DFT results

AuAg2K3As2 (No. 12) by PET-OMat-S (machine-learned potential) → B0 22 GPa
MoTaTi4Zr2Ge4 (No. 107) by PBEsol → B0 158 GPa
MgGa5 (C2/m) by MACE-MPA-0 (machine-learned potential) → B0 46 GPa
In3LiRu8Nb4 (No. 221) by PET-MAD-S 1.6 (machine-learned potential) → B0 199 GPa
Ti2TaAlC2 (P-3m1) by HSE06 → B0 195 GPa
Ca4H3F5 (No. 215) by PBEsol+D3 → B0 69 GPa
AlPd5Hf (No. 123) by PET-MAD-S 1.6 (machine-learned potential) → B0 140 GPa
PtLaAs (No. 109) by PBEsol → B0 118 GPa
PtSe (No. 225) by PBEsol → B0 155 GPa
Mg3Lu3Ir2Au (P-62m) by PET-MAD-S 1.6 (machine-learned potential) → B0 94 GPa
ordered Sr0.5Ca0.5Pt3Ga2 (No. 191) by HSE06 → B0 142 GPa
Sn7Au2Ni4 (No. 12) by PBEsol → B0 106 GPa
AgLi2AsS4 (No. 121) by PET-MAD-S 1.6 (machine-learned potential) → B0 39 GPa
AlGa3In2Sb6 (No. 115) by PBEsol → B0 48 GPa
ordered KNaZn0.5Cd1.5BiSb (No. 8) by PET-OMat-S (machine-learned potential) → B0 19 GPa
L12 Au3Pt by EAM (force field) → B0 142 GPa